DFT results

bare TiN(100), hexamethyldisilazane adsorbed, 1.16 nm² cell, gas at 10 Pa
functional: transition-state theory on r2SCAN+rVV10
remark: not checked against measurements
log10 of the equilibrium fractional coverage by the intact molecule, ignoring reactions (250 °C): -5.7

Ir (Fm-3m), substitutional Ru on the Ir site at the 1/2⟨110⟩ edge dislocation, Burgers vector 1/2⟨110⟩, line along ⟨112⟩, glide plane (111), one defect per 9.4 Å of line
functional: PBEsol
distance from Ru to its nearest atom (at the core): 2.59 Å
Löwdin charge of Ru (at the core): 0.11 e
distance of its best site from the core's centre: 4.9 Å
excess Voronoi volume of its best site in the clean core: -3.4 %